DFT results

bare Mo(110), reaction Mo(CO)6 → Mo(CO)5* + CO* at a full inhibitor layer of octylphosphonic acid (bound by OctPO3H2 → PC8H18O3* + ½ H2; 5.9 per nm²), 1.54 nm² cell, gas at 10 Pa; transition-state theory on optB88-vdW//r2SCAN+rVV10 (remark: not checked against measurements; from a constrained structure, not a true saddle; the inhibitors move aside, over an unknown barrier; with estimated vibrations); log k (base 10, k in s⁻¹) for the surface reaction from the adsorbed state at 250 °C: -126.4